Simulation summary

DFT (PBEsol) run on trigonal AlBNP (P3m1) finished: D(E) averaged from about 0.4 eV below to about 0.4 eV above EF = 0.134 states/eV per atom